HSE06 run on ZrCu₃NaTeSeS₂ [Cm] (remark: doubtful: the cell and its end members may not have kept one structure) finished: energy of mixing from NaCu3ZrSe2S2 and NaCu3ZrTe2S2 in the Cmm2 structure = -4.087 meV/atom